Within PET-MAD-S 1.6 (machine-learned potential), an antimony dopant on a molybdenum site (SbMo) in MoP in P3m1 (site fraction 1/18) is found to have a substitution energy E_sub of 4.99 eV.
Within r²SCAN+SOC, Ba substituting for Sr in Sr2CaPt7Si2 in C2/m (1 in 6) (remark: doubtful: it includes the strain energy of another functional's geometry) is found to have a substitution energy E_sub of 0.38 eV.
An oxygen dopant on a nitrogen site (ON) in Ba₄N₂F in R3̄m (site fraction 1/8) was studied in r²SCAN, where its substitution energy E_sub equals -3.57 eV.
Within HSE06, a boron dopant on a carbon site (BC) (site 1 of 3) in Zr₆C₅O in C2/m (site fraction 1/20) is found to have a substitution energy E_sub of 1.06 eV.